WSi<sub>2</sub>(110)/FE-ZrO<sub>2</sub>(001) (Pca2_1)/WSi<sub>2</sub>(110) junction at zero bias (short circuit), 8 cation planes thick, tetragonal WSi2 strained to fit the film, abrupt single-domain model, polarization counted from cubic fluorite / HSE06 band edges on the r2SCAN+rVV10 line-up (remark: this method missed its lab check; the electrode is strained by up to 7.2%) / Schottky barrier for electrons Φ<sub>Bn</sub> (P away from the contact) 1.78 eV / electron injection barrier at the electrode to which the polarization points 2.46 eV / hole barrier Φ<sub>h</sub> at the interface with negative bound polarization charge 3.79 eV / p-type SBH (polarization into the interface) 3.11 eV
polar tetragonal (P4mm) PbTiO<sub>3</sub>(001) slab between the (001) faces of two short-circuited platinum electrodes, 17 cation planes thick, ending in PbO, fcc Pt strained to fit the film, abrupt single-domain model, with La in place of all the outermost cations at its top interface, polarized away from the top interface / RPBE on r2SCAN+rVV10 geometries (remark: the same calculation in HSE06 missed its lab check; a band edge is near the Fermi level in r2SCAN+rVV10, so carriers may spill into the film) / Schottky barrier for electrons Φ<sub>Bn</sub> (P away from the contact) 1.58 eV / electron injection barrier at the electrode to which the polarization points 0.79 eV / hole barrier Φ<sub>h</sub> at the interface with negative bound polarization charge 0.18 eV / p-type SBH (polarization into the interface) 0.97 eV
(001)-oriented SrRuO<sub>3</sub>/P4mm-BaTiO<sub>3</sub>/SrRuO<sub>3</sub> heterostructure with SrO-terminated electrodes under short-circuit boundary conditions, 21 cation-containing layers, TiO<sub>2</sub> facing the electrodes, cubic SrRuO<sub>3</sub> perovskite strained into registry with the film, atomically abrupt, monodomain / r2SCAN+rVV10 (remark: the same calculation in HSE06 missed its lab check) / Schottky barrier for electrons Φ<sub>Bn</sub> (P away from the contact) 1.17 eV / electron injection barrier at the electrode to which the polarization points 0.32 eV / hole barrier Φ<sub>h</sub> at the interface with negative bound polarization charge 1.03 eV / p-type SBH (polarization into the interface) 1.89 eV
(001)-oriented polar orthorhombic Hf<sub>0.5</sub>Zr<sub>0.5</sub>O<sub>2</sub> (space group Pca2_1) between short-circuited zirconium-terminated ZrN(111) electrodes, film thickness 8 cation planes, ordered cation arrangement, misfit strain taken up by rock-salt ZrN, sharp interfaces, no domain walls, P measured from cubic fluorite / r2SCAN+rVV10 (remark: the same calculation in HSE06 missed its lab check; the electrode is strained by up to 6.7%; a band edge is near the Fermi level in r2SCAN+rVV10, so carriers may spill into the film) / Schottky barrier for electrons Φ<sub>Bn</sub> (P away from the contact) 0.87 eV / electron injection barrier at the electrode to which the polarization points 0.17 eV / hole barrier Φ<sub>h</sub> at the interface with negative bound polarization charge 3.72 eV / p-type SBH (polarization into the interface) 4.41 eV
w-AlN(0001) capacitor with RuO<sub>2</sub>-terminated SrRuO<sub>3</sub>(001) electrodes under short-circuit boundary conditions, 8 cation planes thick, cubic perovskite SrRuO3 strained to fit the film, single domain / TASK on r2SCAN+rVV10 geometries (remark: the same calculation in HSE06 missed its lab check; an electrode reconstructed; an interface reacted; sensitive to spin) / Schottky barrier for electrons Φ<sub>Bn</sub> (P away from the contact) 4.12 eV / electron injection barrier at the electrode to which the polarization points 3.19 eV / hole barrier Φ<sub>h</sub> at the interface with negative bound polarization charge 1.87 eV / p-type SBH (polarization into the interface) 2.79 eV
a shorted capacitor of monoclinic (P21/c) ZrO2 (001) between Si-ended CoSi2(001) electrodes, 8 cation planes thick, clamped to the polar phase's lattice, twofold axis a along the polar phase's long axis, fluorite-type CoSi2 strained to fit the film, abrupt single-domain model / PBEsol on r2SCAN+rVV10 geometries (remark: the same calculation in HSE06 missed its lab check) / conduction band offset from the electrode Fermi level, mean of both interfaces 0.50 eV / Φ<sub>Bp</sub> (mean of top and bottom interfaces) 3.20 eV
short-circuited Ta(110)/ZrO<sub>2</sub>(001)/Ta(110) capacitor with a polar Pca2_1 film, abrupt single-domain model, 8 cation planes across the film, bcc Ta lattice-matched to the film by strain, cubic fluorite as the polarization reference / RPBE on r2SCAN+rVV10 geometries (remark: the same calculation in HSE06 missed its lab check) / Schottky barrier for electrons Φ<sub>Bn</sub> (P away from the contact) 0.90 eV / electron injection barrier at the electrode to which the polarization points 1.10 eV / hole barrier Φ<sub>h</sub> at the interface with negative bound polarization charge 3.07 eV / p-type SBH (polarization into the interface) 2.88 eV
wurtzite AlN(0001) thin-film capacitor with its top and bottom Rh(110) electrodes shorted together, idealized single-domain stack with sharp interfaces, film of 8 cation planes, its in-plane lattice imposed on cubic close-packed Rh / PBEsol on r2SCAN+rVV10 geometries (remark: the same calculation in HSE06 missed its lab check) / Schottky barrier for electrons Φ<sub>Bn</sub> (P away from the contact) 3.04 eV / electron injection barrier at the electrode to which the polarization points 2.10 eV / hole barrier Φ<sub>h</sub> at the interface with negative bound polarization charge 1.15 eV / p-type SBH (polarization into the interface) 2.09 eV
wurtzite AlN(0001) thin-film capacitor with its top and bottom Mo(110) electrodes shorted together, sharp-interface monodomain model, 12 cation planes, Mo (bcc, Im-3m) strained to the film's in-plane cell / RPBE on r2SCAN+rVV10 geometries (remark: the same calculation in HSE06 missed its lab check) / Schottky barrier for electrons Φ<sub>Bn</sub> (P away from the contact) 1.93 eV / electron injection barrier at the electrode to which the polarization points 2.54 eV / hole barrier Φ<sub>h</sub> at the interface with negative bound polarization charge 2.42 eV / p-type SBH (polarization into the interface) 1.81 eV
short-circuited W(110)/Hf<sub>0.5</sub>Zr<sub>0.5</sub>O<sub>2</sub>(001)/W(110) capacitor with a polar Pca2_1 film, bcc tungsten constrained to the film's in-plane cell, ordered alloy 8 cationic layers thick held at -1% biaxial strain, one domain, sharp interfaces, polarization defined against the cubic fluorite parent / HSE06 band edges on the r2SCAN+rVV10 line-up (remark: this method missed its lab check) / Schottky barrier for electrons Φ<sub>Bn</sub> (P away from the contact) 2.11 eV / electron injection barrier at the electrode to which the polarization points 2.33 eV / hole barrier Φ<sub>h</sub> at the interface with negative bound polarization charge 3.69 eV / p-type SBH (polarization into the interface) 3.47 eV
wurtzite ZnO(0001) thin-film capacitor with its top and bottom Al(111) electrodes shorted together, 8 cation planes thick, fcc Al strained to fit the film, single domain / RPBE on r2SCAN+rVV10 geometries (remark: the same calculation in HSE06 missed its lab check; an electrode reconstructed; an interface reacted; sensitive to the k-mesh; carriers spilled into the film in r2SCAN+rVV10, so barriers and fields reflect a pinned band edge, not the interface) / Schottky barrier for electrons Φ<sub>Bn</sub> (P away from the contact) -0.66 eV / electron injection barrier at the electrode to which the polarization points -0.60 eV / hole barrier Φ<sub>h</sub> at the interface with negative bound polarization charge 1.57 eV / p-type SBH (polarization into the interface) 1.51 eV
short-circuited TiN(111)/wz-AlN(0001)/TiN(111) heterostructure with each electrode terminated by its Ti plane, sharp-interface monodomain model, 16 cation planes, TiN (NaCl prototype, Fm-3m) strained to the film's in-plane cell / r2SCAN+rVV10 (remark: the same calculation in HSE06 missed its lab check; sensitive to spin) / Schottky barrier for electrons Φ<sub>Bn</sub> (P away from the contact) 2.12 eV / electron injection barrier at the electrode to which the polarization points 2.49 eV / hole barrier Φ<sub>h</sub> at the interface with negative bound polarization charge 2.82 eV / p-type SBH (polarization into the interface) 2.44 eV
(001)-oriented SrRuO<sub>3</sub>/P4mm-PbTiO<sub>3</sub>/SrRuO<sub>3</sub> heterostructure with RuO<sub>2</sub>-terminated electrodes under short-circuit boundary conditions, 13 cation-containing layers, PbO facing the electrodes, cubic SrRuO<sub>3</sub> perovskite strained into registry with the film, atomically abrupt, monodomain / TASK on r2SCAN+rVV10 geometries (remark: the same calculation in HSE06 missed its lab check; a band edge is near the Fermi level in r2SCAN+rVV10, so carriers may spill into the film) / Schottky barrier for electrons Φ<sub>Bn</sub> (P away from the contact) 1.48 eV / electron injection barrier at the electrode to which the polarization points 0.28 eV / hole barrier Φ<sub>h</sub> at the interface with negative bound polarization charge 0.99 eV / p-type SBH (polarization into the interface) 2.19 eV
short-circuited Mo(110)/Hf<sub>0.5</sub>Zr<sub>0.5</sub>O<sub>2</sub>(001)/Mo(110) capacitor with a polar Pca2_1 film, 8 cation planes thick, ordered alloy, bcc Mo strained to fit the film, abrupt single-domain model, polarization counted from cubic fluorite, with 1/2 O added and 1/2 H added for each outermost cation at its top interface, polarized away from the top interface / PBEsol with a finer k-mesh on r2SCAN+rVV10 geometries (remark: the same calculation in HSE06 missed its lab check) / Schottky barrier for electrons Φ<sub>Bn</sub> (P away from the contact) 1.53 eV / electron injection barrier at the electrode to which the polarization points 1.21 eV / hole barrier Φ<sub>h</sub> at the interface with negative bound polarization charge 2.49 eV / p-type SBH (polarization into the interface) 2.82 eV
a shorted capacitor of wurtzite Al0.75Sc0.25N (0001) between B-ended ZrB2(0001) electrodes, 8 cation planes thick, ordered alloy with zigzag chains of the rarer cation, AlB2-type ZrB2 strained to fit the film, abrupt single-domain model / TASK on r2SCAN+rVV10 geometries (remark: the same calculation in HSE06 missed its lab check) / Schottky barrier for electrons Φ<sub>Bn</sub> (P away from the contact) 2.06 eV / electron injection barrier at the electrode to which the polarization points 3.35 eV / hole barrier Φ<sub>h</sub> at the interface with negative bound polarization charge 2.89 eV / p-type SBH (polarization into the interface) 1.60 eV
a shorted capacitor of polar (Pca21) Hf0.5Zr0.5O2 (111) between Cu(111) electrodes, 6 cation planes thick, ordered alloy, fcc Cu strained to fit the film, abrupt single-domain model, polarization counted from cubic fluorite / LDA on r2SCAN+rVV10 geometries (remark: the same calculation in HSE06 missed its lab check; the electrode is strained by up to 5.7%) / Schottky barrier for electrons Φ<sub>Bn</sub> (P away from the contact) 1.39 eV / electron injection barrier at the electrode to which the polarization points 1.26 eV / hole barrier Φ<sub>h</sub> at the interface with negative bound polarization charge 2.58 eV / p-type SBH (polarization into the interface) 2.72 eV
TiN(001)/P4mm-PbTiO<sub>3</sub>(001)/TiN(001) capacitor under short-circuit boundary conditions, 16 cation planes thick, ending in TiO2 below and PbO above, rock-salt TiN strained to fit the film, abrupt single-domain model, polarized toward the top interface / HSE06 band edges on the r2SCAN+rVV10 line-up (remark: this method missed its lab check; the electrode is strained by up to 8.1%; sensitive to the k-mesh; carriers spilled into the film in r2SCAN+rVV10, so barriers and fields reflect a pinned band edge, not the interface) / Schottky barrier for electrons Φ<sub>Bn</sub> (P away from the contact) 0.42 eV / electron injection barrier at the electrode to which the polarization points 0.26 eV / hole barrier Φ<sub>h</sub> at the interface with negative bound polarization charge 2.50 eV / p-type SBH (polarization into the interface) 2.67 eV
a shorted capacitor of tetragonal (P4mm) PbTiO3 (001) between Pd(001) electrodes, 16 cation planes thick, ending in TiO2 below and PbO above, fcc Pd strained to fit the film, abrupt single-domain model, polarized away from the top interface / PBEsol with a finer k-mesh on r2SCAN+rVV10 geometries (remark: the same calculation in HSE06 missed its lab check; carriers spilled into the film in r2SCAN+rVV10, so barriers and fields reflect a pinned band edge, not the interface) / Schottky barrier for electrons Φ<sub>Bn</sub> (P away from the contact) 1.21 eV / electron injection barrier at the electrode to which the polarization points -0.11 eV / hole barrier Φ<sub>h</sub> at the interface with negative bound polarization charge 0.38 eV / p-type SBH (polarization into the interface) 1.70 eV
wurtzite AlN(0001) thin-film capacitor with its top and bottom Ir(001) electrodes shorted together, idealized single-domain stack with sharp interfaces, film of 8 cation planes, its in-plane lattice imposed on cubic close-packed Ir / PBEsol on r2SCAN+rVV10 geometries (remark: the same calculation in HSE06 missed its lab check) / Schottky barrier for electrons Φ<sub>Bn</sub> (P away from the contact) 2.62 eV / electron injection barrier at the electrode to which the polarization points 3.12 eV / hole barrier Φ<sub>h</sub> at the interface with negative bound polarization charge 1.62 eV / p-type SBH (polarization into the interface) 1.12 eV
a shorted capacitor of tetragonal (P4mm) BaTiO3 (001) between Pt(001) electrodes, 16 cation planes thick, ending in TiO2 below and BaO above, fcc Pt strained to fit the film, abrupt single-domain model, polarized toward the top interface, reached by spontaneous reversal from the opposite polarity / PBEsol with a finer k-mesh on r2SCAN+rVV10 geometries (remark: the same calculation in HSE06 missed its lab check; a band edge may be pinned at the Fermi level) / Schottky barrier for electrons Φ<sub>Bn</sub> (P away from the contact) 0.28 eV / electron injection barrier at the electrode to which the polarization points 0.85 eV / hole barrier Φ<sub>h</sub> at the interface with negative bound polarization charge 1.56 eV / p-type SBH (polarization into the interface) 0.99 eV
short-circuited TiC(111)/wz-AlN(0001)/TiC(111) heterostructure with each electrode terminated by its C plane, sharp-interface monodomain model, 8 cation planes, TiC (NaCl prototype, Fm-3m) strained to the film's in-plane cell / PBEsol with a finer k-mesh on r2SCAN+rVV10 geometries (remark: the same calculation in HSE06 missed its lab check) / Schottky barrier for electrons Φ<sub>Bn</sub> (P away from the contact) 1.04 eV / electron injection barrier at the electrode to which the polarization points 3.44 eV / hole barrier Φ<sub>h</sub> at the interface with negative bound polarization charge 3.25 eV / p-type SBH (polarization into the interface) 0.85 eV
a shorted capacitor of wurtzite GaN (0001) between Nb-ended NbN(111) electrodes, 8 cation planes thick, rock-salt NbN strained to fit the film, single domain / RPBE on r2SCAN+rVV10 geometries (remark: the same calculation in HSE06 missed its lab check; an interface reacted; a band edge is near the Fermi level in r2SCAN+rVV10, so carriers may spill into the film; in GaN, electron barriers came out too high and hole barriers too low) / Schottky barrier for electrons Φ<sub>Bn</sub> (P away from the contact) 0.51 eV / electron injection barrier at the electrode to which the polarization points 0.01 eV / hole barrier Φ<sub>h</sub> at the interface with negative bound polarization charge 1.53 eV / p-type SBH (polarization into the interface) 2.02 eV
ferroelectric orthorhombic (Pca2_1) Hf<sub>0.5</sub>Zr<sub>0.5</sub>O<sub>2</sub>(001) sandwiched between short-circuited Si-terminated CoSi<sub>2</sub>(001) electrodes, cation-ordered alloy, 8 cation planes thick, fluorite-structured CoSi<sub>2</sub> coherently strained to the film, sharp interfaces, no domain walls, polarization with respect to cubic fluorite / self-consistent HSE06 on r2SCAN+rVV10 geometries (remark: the same calculation in HSE06 missed its lab check; the electrode is strained by up to 5.1%; a hybrid is unreliable in the metal) / Schottky barrier for electrons Φ<sub>Bn</sub> (P away from the contact) 1.98 eV / electron injection barrier at the electrode to which the polarization points 1.87 eV / hole barrier Φ<sub>h</sub> at the interface with negative bound polarization charge 3.76 eV / p-type SBH (polarization into the interface) 3.87 eV
(001)-oriented SrVO<sub>3</sub>/P4mm-PbTiO<sub>3</sub>/SrVO<sub>3</sub> heterostructure with VO<sub>2</sub>-terminated electrodes under short-circuit boundary conditions, 17 cation-containing layers, PbO facing the electrodes, cubic SrVO<sub>3</sub> perovskite strained into registry with the film, atomically abrupt, monodomain / LDA on r2SCAN+rVV10 geometries (remark: the same calculation in HSE06 missed its lab check; carriers spilled into the film in r2SCAN+rVV10, so barriers and fields reflect a pinned band edge, not the interface) / Schottky barrier for electrons Φ<sub>Bn</sub> (P away from the contact) 0.53 eV / electron injection barrier at the electrode to which the polarization points -0.40 eV / hole barrier Φ<sub>h</sub> at the interface with negative bound polarization charge 1.06 eV / p-type SBH (polarization into the interface) 1.99 eV
wurtzite ZnO(0001) thin-film capacitor with its top and bottom Pt(111) electrodes shorted together, idealized single-domain stack with sharp interfaces, film of 8 cation planes, its in-plane lattice imposed on cubic close-packed Pt / LDA on r2SCAN+rVV10 geometries (remark: the same calculation in HSE06 missed its lab check; carriers spilled into the film in r2SCAN+rVV10, so barriers and fields reflect a pinned band edge, not the interface) / Schottky barrier for electrons Φ<sub>Bn</sub> (P away from the contact) -0.38 eV / electron injection barrier at the electrode to which the polarization points 0.20 eV / hole barrier Φ<sub>h</sub> at the interface with negative bound polarization charge 1.14 eV / p-type SBH (polarization into the interface) 0.56 eV
a shorted capacitor of tetragonal (P4mm) KNbO3 (001) between MoO2-ended SrMoO3(001) electrodes, 17 cation planes thick, ending in KO, cubic perovskite SrMoO3 strained to fit the film, abrupt single-domain model / PBEsol with a finer k-mesh on r2SCAN+rVV10 geometries (remark: the same calculation in HSE06 missed its lab check; sensitive to the k-mesh; carriers spilled into the film in r2SCAN+rVV10, so barriers and fields reflect a pinned band edge, not the interface) / Schottky barrier for electrons Φ<sub>Bn</sub> (P away from the contact) 0.05 eV / electron injection barrier at the electrode to which the polarization points -0.32 eV / hole barrier Φ<sub>h</sub> at the interface with negative bound polarization charge 1.49 eV / p-type SBH (polarization into the interface) 1.87 eV
(001)-oriented SrMoO<sub>3</sub>/P4mm-PbZr<sub>0.5</sub>Ti<sub>0.5</sub>O<sub>3</sub>/SrMoO<sub>3</sub> heterostructure with MoO<sub>2</sub>-terminated electrodes under short-circuit boundary conditions, 17 cation planes thick, ending in PbO, ordered alloy, cubic perovskite SrMoO3 strained to fit the film, abrupt single-domain model / r2SCAN+rVV10 (remark: the same calculation in HSE06 missed its lab check; sensitive to spin; carriers spilled into the film in r2SCAN+rVV10, so barriers and fields reflect a pinned band edge, not the interface) / Schottky barrier for electrons Φ<sub>Bn</sub> (P away from the contact) 0.82 eV / electron injection barrier at the electrode to which the polarization points -0.42 eV / hole barrier Φ<sub>h</sub> at the interface with negative bound polarization charge 2.00 eV / p-type SBH (polarization into the interface) 3.24 eV
a shorted capacitor of polar (Pca21) HfO2 (001) between Ru(0001) electrodes, 8 cation planes thick, hcp Ru strained to fit the film, abrupt single-domain model, polarization counted from cubic fluorite / TASK on r2SCAN+rVV10 geometries (remark: the same calculation in HSE06 missed its lab check; the electrode is strained by up to 6.4%) / Schottky barrier for electrons Φ<sub>Bn</sub> (P away from the contact) 2.97 eV / electron injection barrier at the electrode to which the polarization points 3.25 eV / hole barrier Φ<sub>h</sub> at the interface with negative bound polarization charge 2.90 eV / p-type SBH (polarization into the interface) 2.62 eV
a shorted capacitor of polar (Pca21) Hf0.5Zr0.5O2 (001) between CoAl(110) electrodes, 8 cation planes thick, ordered alloy, CsCl-type CoAl strained to fit the film, abrupt single-domain model, polarization counted from cubic fluorite / LDA on r2SCAN+rVV10 geometries (remark: the same calculation in HSE06 missed its lab check; the electrode is strained by up to 6.9%; sensitive to spin) / Schottky barrier for electrons Φ<sub>Bn</sub> (P away from the contact) 1.11 eV / electron injection barrier at the electrode to which the polarization points 1.88 eV / hole barrier Φ<sub>h</sub> at the interface with negative bound polarization charge 2.90 eV / p-type SBH (polarization into the interface) 2.13 eV
short-circuited CoSi<sub>2</sub>(111)/wz-AlN(0001)/CoSi<sub>2</sub>(111) heterostructure with each electrode terminated by its Si plane, 8 cation monolayers, fluorite-structured CoSi<sub>2</sub> epitaxially strained to the film, atomically sharp interfaces, single domain / PBEsol with a finer k-mesh on r2SCAN+rVV10 geometries (remark: the same calculation in HSE06 missed its lab check; an electrode reconstructed) / Schottky barrier for electrons Φ<sub>Bn</sub> (P away from the contact) 1.57 eV / electron injection barrier at the electrode to which the polarization points 1.96 eV / hole barrier Φ<sub>h</sub> at the interface with negative bound polarization charge 2.66 eV / p-type SBH (polarization into the interface) 2.27 eV
(001)-oriented polar orthorhombic Hf<sub>0.5</sub>Zr<sub>0.5</sub>O<sub>2</sub> (space group Pca2_1) between short-circuited titanium-terminated TiN(111) electrodes, 8 cation planes thick, ordered alloy, rock-salt TiN strained to fit the film, abrupt single-domain model, polarization counted from cubic fluorite, with 1 O removed for each outermost cation at its top interface, polarized toward the top interface / RPBE on r2SCAN+rVV10 geometries (remark: the same calculation in HSE06 missed its lab check; a band edge is near the Fermi level in r2SCAN+rVV10, so carriers may spill into the film) / Schottky barrier for electrons Φ<sub>Bn</sub> (P away from the contact) 0.72 eV / electron injection barrier at the electrode to which the polarization points 0.14 eV / hole barrier Φ<sub>h</sub> at the interface with negative bound polarization charge 3.40 eV / p-type SBH (polarization into the interface) 3.99 eV
a shorted capacitor of polar (Pca21) HfO2 (001) between Au(111) electrodes, 8 cation planes thick, fcc Au strained to fit the film, abrupt single-domain model, polarization counted from cubic fluorite / PBEsol on r2SCAN+rVV10 geometries (remark: the same calculation in HSE06 missed its lab check; an electrode reconstructed) / Schottky barrier for electrons Φ<sub>Bn</sub> (P away from the contact) 2.83 eV / electron injection barrier at the electrode to which the polarization points 2.83 eV / hole barrier Φ<sub>h</sub> at the interface with negative bound polarization charge 1.60 eV / p-type SBH (polarization into the interface) 1.61 eV